cubic CoAl (#198) | EAM (force field) | volume 14.0 Å³/atom
tetragonal BaAuAgGe$_{2}$ (#119) | PET-MAD-S 1.6 (machine-learned potential) | volume 22.6 Å³/atom
orthorhombic Sc$_{3}$Rh (#62) | PET-OMat-S (machine-learned potential) | volume 21.6 Å³/atom
hexagonal Hf$_{4}$AuZnN$_{2}$ (#187) | PET-MAD-S 1.6 (machine-learned potential) | volume 15.6 Å³/atom
cubic Ni$_{6}$In$_{2}$C (#225) | PBEsol | volume 11.7 Å³/atom
triclinic PtCu$_{2}$Ni$_{4}$ (#2) | PBEsol | volume 11.4 Å³/atom
Ba3In2As4 (C2/m) | PBEsol | volume 30.3 Å³/atom
Ba4Mg4Si3Ge (Pm) | MACE-MPA-0 (machine-learned potential) | volume 28.3 Å³/atom
tetragonal Zr$_{4}$Al (#87) | MACE-MPA-0 (machine-learned potential) | volume 21.3 Å³/atom
tetragonal AlSnS$_{2}$ (#140) | LDA | volume 22.5 Å³/atom
tetragonal YGaAl$_{2}$ (#123) | PBEsol | volume 18.7 Å³/atom
Au2ZnAgPd4In4 (Cm) | r2SCAN | volume 17.4 Å³/atom